{"formula": "NaSbOF4", "sg": "C2/c", "xc": "HSE06 hybrid DFT", "theoretical least direct gap [eV]": 5.49, "theoretical band gap with spin-orbit coupling [eV]": 5.50}
{"formula": "ordered Ga0.5Al1.5O3", "sg": "R3", "xc": "derived from a search for surface states (r²SCAN)", "remark": "may differ on a face or cut of like energy", "share of the crystal's semilocal gap that the face keeps [%]": 56}
{"formula": "LuCuThS4", "sg": "P4122", "case": "(110) surface", "xc": "r2SCAN meta-GGA", "ionization potential [eV]": 4.8}
{"formula": "Pt2CuSi", "sg": "Pnma", "case": "(101) face", "xc": "r2SCAN meta-GGA", "work function [eV]": 5.0}
{"formula": "AlTiO3", "sg": "Cc", "xc": "r²SCAN+U", "largest atomic moment [μB]": 0.70, "magnetisation [T]": 0.24, "lead of parallel spins over the best other order [meV per magnetic atom]": 2}
{"formula": "Pt7Te", "sg": "I4/mmm", "xc": "r²SCAN+rVV10", "volume [Å³ per atom]": 17}
{"formula": "Sr8Zn15PdO24", "sg": "Pmm2", "case": "no spin", "xc": "HSE06 hybrid DFT", "theoretical band gap [eV]": 2.5}
{"formula": "Nb3Au", "sg": "P4/mmm", "xc": "r2SCAN meta-GGA", "density [g/cm³]": 11.08, "energy above competing phases [meV/atom]": 45, "cohesive energy [eV/atom]": 5.77, "states at Fermi level [per eV per atom]": 0.83}
{"formula": "ZnNbF6", "sg": "R-3", "xc": "r²SCANh", "volume [Å³ per atom]": 14}
{"formula": "SnO2", "sg": "Pbcn", "experiment": "SnO2 (P42/mnm): formation enthalpy = -577.6 kJ/mol, or -1.995 eV/atom (298 K)", "xc": "HSE06 hybrid DFT", "formation energy [eV per atom]": -1.7}
{"formula": "Tl4Sn5S12", "sg": "P-1", "xc": "the study of doping limits (r²SCAN+rVV10, against HSE06's band edges)", "n-type doping limit below the conduction-band bottom [eV]": 0.09, "p-type doping limit above the valence-band top [eV]": 0.72}
{"formula": "KBa2SrRu2O9", "sg": "P63/mmc", "case": "(10-11) face", "xc": "r2SCAN meta-GGA", "surface energy [J/m²]": 0.8}